Simulation summary

Ni substituting for one Si atom at a depth of 6.1 Å in Si-terminated CoSi2(111) was studied in r2SCAN+rVV10 on rescaled rev-vdW-DF2 geometries (remark: the same calculation in rev-vdW-DF2 missed its lab check on pure metals; the thin clean slab is slightly more stable with its upper planes slid), where its substitution energy (Ni taken from ferromagnetic solid Ni, Si returned to solid Si) equals 0.90 eV.
Within r²SCAN, Mo on Ni's site in amorphous Ni50Zr50 (mean over sites) (remark: not checked against measurements; a learned potential made the glass; only 2 sites gave a value) is found to have a substitution energy (against bulk Mo and bulk Ni) of 1.48 eV.
B in place of one Al atom in the top plane of the Al/Rh-terminated RhAl(110) surface was studied in r2SCAN+rVV10 on rescaled rev-vdW-DF2 geometries (remark: the same calculation in rev-vdW-DF2 missed its lab check on pure metals), where its substitution energy (B taken from gaseous BH3 minus 3/2 H2, Al returned to solid Al) equals 1.74 eV and its segregation energy (from the like site 4.3 Å deep, negative if this site is favored) equals -0.29 eV.
Within r2SCAN+rVV10 on rescaled rev-vdW-DF2 geometries, Ni/Si-terminated NiSi(111) with one Ni atom 4.0 Å below the surface replaced by Cu (lattice parameters b < a < c) (remark: the same calculation in rev-vdW-DF2 missed its lab check on pure metals) is found to have a substitution energy (Cu taken from solid Cu, Ni returned to ferromagnetic solid Ni) of 1.29 eV.